Calculations on the gas-phase dissociative ionization e⁻ + Fe(CO)3(CNMe) → Fe(CO)3⁺ + CNMe + 2 e⁻ (CNMe: methyl isocyanide) with ωB97M-V//ωB97X-D3(BJ) (remark: not checked against measurements; far from the other functionals; a ground state's spin is unsure) yield a thermochemical threshold E$_{th}$(0 K) of 8.15 eV.